Simulation summary

GW (G0W0 from HSE06) run on AgAlCl₃Br [P1] finished: calculated direct band gap = 6.632 eV
PBEsol+D3(BJ) run on CsRb2Na3Sb2 [R-3m] finished: calculated electronic band gap = 0.49 eV
PET-OMat-S (machine-learned potential) run on Ni₂AuGa [P4/mmm], -1.2% (001) biaxial strain (remark: without LO-TO splitting) finished: ω_max(Γ) = 233 cm^-1
hybrid DFT (HSE06) run on Sc2HfZnN [P4/mmm] finished: calculated electronic band gap = 0.00 eV